Calculated properties

ordered W₀.₅Mo₀.₅N (Pmm2), +4.5% biaxial strain in the (010) plane by PBE -> density of states at the Fermi level 0.572 states/eV per atom, average v_F 4.828 10⁵ m/s, strain energy 74.31 meV atom⁻¹, average of the two in-plane principal stresses (tension taken as positive) 24.15 GPa